| Formula | Symmetry | System | Method | out-of-plane strain ε_⊥ for the (001) orientation [%] |
|---|---|---|---|---|
| rutile GeO₂ | P4₂/mnm, tetragonal | biaxially strained by -1% in the (001) plane | GGA-PBE | 0.633 |
| Sn2GeSi | P-4m2 | -0.5% biaxial strain in the (001) plane | GGA-PBEsol | 0.473 |
| tetragonal Ga₂Al₂PAs₃ | P-4m2, tetragonal | biaxially strained by -0.5% in the (001) plane | r²SCAN | 0.442 |
| tetragonal Pb₂ZrTiO₆ | I4mm, tetragonal | biaxially strained by +1% in the (001) plane | GGA-PBEsol | -1.225 |
| tetragonal Fe₂CoPd | P4/mmm, tetragonal | biaxially strained by -1% in the (001) plane | GGA-PBEsol | 1.304 |
| AgO | P42/mmc | +0.8% biaxial strain in the (001) plane | GGA-PBEsol | -0.825 |
| LuSi2NbO8 | I-4m2 | +1.5% biaxial strain in the (001) plane | GGA-PBEsol | -0.815 |
| monoclinic IrCoGeSi | P2₁, monoclinic | biaxially strained by -1.5% in the (001) plane | GGA-PBE | 2.710 |
| BaPbHf2O6 | P4/mmm | -1.6% biaxial strain in the (001) plane | GGA-PBEsol | 0.866 |
| tetragonal Fe₂Si₃ | P-4c2, tetragonal | biaxially strained by +0.75% in the (001) plane | GGA-PBEsol | -0.540 |
| MgHgI4 | P-4m2 | +0.75% biaxial strain in the (001) plane | PBE+D3(BJ) | -0.981 |
| tetragonal NbBi | I4₁md, tetragonal | biaxially strained by +0.8% in the (001) plane | GGA-PBE | -0.858 |
| tetragonal NiAu₂O₄ | I4₁/a, tetragonal | biaxially strained by +1% in the (001) plane | GGA-PBE | -0.947 |
| kesterite-type Cu₂ZnSnS₄ | - | biaxially strained by +0.8% in the (001) plane | GGA-PBEsol | -1.032 |
| tetragonal HfZrO₄ | P-4m2, tetragonal | biaxially strained by -1.5% in the (001) plane | DFT-LDA | 0.708 |
| Sr2CdAlBi4 | I-4m2 | -3% biaxial strain in the (001) plane | GGA-PBE | 4.213 |
| tetragonal LaNbO₄ | I4₁/a, tetragonal | biaxially strained by +1.5% in the (001) plane | GGA-PBE | -1.302 |
| tetragonal TaNbCN | P4/mmm, tetragonal | biaxially strained by -1.2% in the (001) plane | r²SCAN | 0.517 |
| tetragonal SiC₃ | P-4m2, tetragonal | biaxially strained by +1.5% in the (001) plane | GGA-PBEsol | -0.635 |
| tetragonal Pb₂SSe | P4/mmm, tetragonal | biaxially strained by -1.2% in the (001) plane | GGA-PBE | 0.305 |
| tetragonal SnSi₁₁ | P-4m2, tetragonal | biaxially strained by +1% in the (001) plane | GGA-PBEsol | -0.823 |
| tetragonal KLaTi₂O₆ | P4/mmm, tetragonal | biaxially strained by -0.8% in the (001) plane | GGA-PBE | 0.604 |
| tetragonal W₃MoO₁₂ | P4mm, tetragonal | biaxially strained by -0.75% in the (001) plane | GGA-PBEsol | 0.709 |
| tetragonal Ba₄BiSb | I4mm, tetragonal | biaxially strained by -2.4% in the (001) plane | GGA-PBE | 1.147 |
| tetragonal Ba₂Cd₂BiAsF₂ | P4mm, tetragonal | biaxially strained by +0.5% in the (001) plane | GGA-PBE | -0.581 |
| TiHfCN | P4/mmm | +0.75% biaxial strain in the (001) plane | GGA-PBE | -0.298 |
| cooperite (PtS) | - | biaxially strained by +0.75% in the (001) plane | GGA-PBEsol | -0.632 |
| GeSi7 | I-42m | -1% biaxial strain in the (001) plane | GGA-PBE | 0.738 |
| tetragonal Mn₃Fe₃GaGe | P4mm, tetragonal | biaxially strained by +2.25% in the (001) plane | GGA-PBE | -3.296 |
| Ti2Pt2GeSi | P-4m2 | +0.75% biaxial strain in the (001) plane | GGA-PBEsol | -0.900 |
| IrRh | P4/mmm | -1.5% biaxial strain in the (001) plane | GGA-PBE | 1.248 |
| tetragonal SrLaCuO₄ | I4mm, tetragonal | biaxially strained by +1.5% in the (001) plane | r²SCAN | -1.394 |